First-principles data

Compound; Space group; Case; Method; Longest O bond length in the first coordination shell [Å]; ε⊥ (normal to the (001) plane) [%]
SO3 (sulfur(VI) oxide); No. 14; (001) in-plane biaxial strain of +3%; r2SCAN+D3(BJ); 1.633; -1.483